Computed values

transition-state theory on ωB97M-V//r²SCAN+rVV10 predicts that the reaction Hf(NMe2)4 → HfC8H24N4(H)* (in which the surface's O-H bond parts, with what it took from the surface in brackets; Hf(NMe2)4 = tetrakis(dimethylamido)hafnium) at a full inhibitor layer of phenylphosphonic acid (bound by PhPO3H2 + OH* → PC6H5O3* + H* + H2O; 3.3 per nm²), less one molecule per cell, on amorphous HfO₂ with 6.7×10¹⁴ OH/cm² (1.19 nm² cell, gas at 10 Pa) (remark: not checked against measurements; from a constrained structure, not a true saddle; one patch of a glass that a learned potential made; the product can fall back, so it assumes a further step that takes 1 s; the top may be a constrained point on the way into the layer; with estimated vibrations) has a log10 of the net rate per site in s⁻¹, ignoring competing reactions (150 °C) of -4.7, a log10 of the net rate per site in s⁻¹, ignoring competing reactions (250 °C) of -7.7 and a log10 of the net rate per site in s⁻¹, ignoring competing reactions (350 °C) of -9.8.